DFT results

Calculations on CuAu2Zn (P4/mmm) with DFT-r2SCAN yield a calculated VBM–CBM gap of 0.00 eV.